Computed values

[DFT (r2SCAN)] W2TiHf2N5 in Imm2: ΔEf = -1.17 eV atom⁻¹
[DFT (PBEsol)] ScMnFe4 in F-43m, No. 216: ΔEf = -0.07 eV atom⁻¹
[DFT (LDA)] Pd3Se2 in Cmcm, No. 63 (remark: doubtful: it includes the strain energy of another functional's geometry): ΔEf = -0.24 eV atom⁻¹
[DFT (LDA)] HfZrW4 in F-43m, No. 216: ΔEf = -0.14 eV atom⁻¹
[hybrid DFT (HSE06)] HgP2 in Cm, No. 8 (remark: doubtful: it includes the strain energy of another functional's geometry): ΔEf = 0.03 eV atom⁻¹
[DFT (r2SCAN)] ZrNbSb in Pnma, No. 62: ΔEf = -0.62 eV atom⁻¹
[DFT (PBEsol)] Al4NAsBiSb in Pm, No. 6: ΔEf = -0.22 eV atom⁻¹
[r2SCAN+D3(BJ)-ATM] Zr2TaSe5Te in Cm, No. 8 (remark: doubtful: it includes the strain energy of another functional's geometry): ΔEf = -1.24 eV atom⁻¹
[vdW-DF2] MgScZrIr in F-43m, No. 216 (remark: doubtful: it includes the strain energy of another functional's geometry): ΔEf = -0.53 eV atom⁻¹
[MACE-MPA-0 (machine-learned potential)] Cr3OsS4 in P-1: ΔEf = -0.34 eV atom⁻¹
[rVV10] MnCoTe2 in P-4m2, No. 115 (remark: doubtful): ΔEf = -0.03 eV atom⁻¹
[DFT (LDA)] Zr3SnN in Cmcm, No. 63 (remark: doubtful: it includes the strain energy of another functional's geometry): ΔEf = -1.25 eV atom⁻¹
[DFT (PBEsol)] HfZrCS in R3m: ΔEf = -1.46 eV atom⁻¹
[r2SCAN+SOC] Nb4Ir5 in I4/mmm (remark: doubtful: it includes the strain energy of another functional's geometry): ΔEf = -0.55 eV atom⁻¹
[DFT (PBEsol)] In2Al10P4Bi3As5 in P1, No. 1: ΔEf = -0.25 eV atom⁻¹
[SevenNet-l3i5 (machine-learned potential)] LiSc2BiO6 in R3, No. 146: ΔEf = -2.34 eV atom⁻¹
[DFT (PBEsol)] Fr2NaAlCl6 in Fm-3m, No. 225: ΔEf = -1.86 eV atom⁻¹
[DFT (r2SCAN)] ZrVMoGe2 in Pmc21, No. 26: ΔEf = -0.39 eV atom⁻¹
[SevenNet-l3i5 (machine-learned potential)] Y2Ni2Sn in P4/mbm, No. 127: ΔEf = -0.61 eV atom⁻¹
[SevenNet-0 (machine-learned potential)] Fe3CoNi in P4mm: ΔEf = -0.04 eV atom⁻¹
[DFT (PBEsol)] BSi2As in I-42d: ΔEf = -0.06 eV atom⁻¹
[DFT (PBEsol)] LaYAgAl in F-43m, No. 216: ΔEf = -0.30 eV atom⁻¹
[TM] CsMgBi in P4/nmm, No. 129 (remark: doubtful: it includes the strain energy of another functional's geometry): ΔEf = -0.50 eV atom⁻¹
[PET-OMat-S (machine-learned potential)] NbV5CoRh in Pmm2, No. 25: ΔEf = -0.19 eV atom⁻¹
[DFT (PBEsol)] InGaWO6 in P-421m, No. 113: ΔEf = -1.92 eV atom⁻¹
[OFR2] A15 Zr3Au in Pm-3n: ΔEf = -0.37 eV atom⁻¹
[DFT (PBEsol)] HfZr5O6 in P-62m, No. 189: ΔEf = -2.78 eV atom⁻¹
[DFT (PBEsol)] LaZrPd2 in P4/mmm: ΔEf = -0.65 eV atom⁻¹
[DFT (LDA)] HfTiNi2Si2 in R3m (remark: doubtful: it includes the strain energy of another functional's geometry): ΔEf = -0.84 eV atom⁻¹
[DFT (LDA)] ZrTi3Te12 in Cm (remark: doubtful: it includes the strain energy of another functional's geometry): ΔEf = -0.56 eV atom⁻¹
[hybrid DFT (HSE06)] Ru5AuGa6 in Immm, No. 71 (remark: doubtful: it includes the strain energy of another functional's geometry): ΔEf = -0.47 eV atom⁻¹
[DFT (r2SCAN)] Hf2TiWNi2Si6 in Cm: ΔEf = -0.43 eV atom⁻¹